Computed values

Crystal	Symmetry	Case	Functional	Remark	Result
NaAgF₂	Pm	-	DFT (PBEsol)	-	lattice constant a 5.754 Å; lattice parameter b 3.250 Å; lattice constant c 8.607 Å; conventional unit-cell parameter β 90.77 degrees
ordered Mg₀.₅Cd₀.₅Te	R3m	(112̄0) face, 6.9 Å thick	DFT (PBEsol)	-	E_vac − E_VBM 5.47 eV
MgCd2Te3	Imm2	(010) surface, 20.6 Å film	r2SCAN+rVV10	doubtful: it includes the strain energy of another functional's geometry	specific surface energy 0.37 J/m2
rutile HfO2	P42/mnm	(100) surface, 12.0 Å film	DFT (LDA)	-	E_vac − E_VBM 8.01 eV
Cd4TeSe3	P-43m	neutral Te vacancy, 32-atom cell, from the pure elements	SevenNet-0+D3(BJ) (machine-learned potential)	-	formation enthalpy 2.29 eV
LiCuO₂	C2/m	(100) face, 12.5 Å thick	LAK	-	E_vac − E_VBM 6.43 eV
LiBeIrCu	F4̄3m	(110) face, 3.9 Å thick	DFT (PBE)	doubtful	DOS near E_F (about ±0.2 eV) 0.356 states/eV per atom
TiMoSeTe₃	P3m1	chlorine dopant on a tellurium site (Cl_Te) (site 1 of 3), x_Cl = 16.7%	PBE0	doubtful: the moment doesn't fit the electron count, so bands are partly filled on this k-mesh	theoretical energy gap between occupied and unoccupied states 0.000 eV; total magnetization of the cell 1.125 μ_B; maximum site-projected spin moment 0.877 μ_B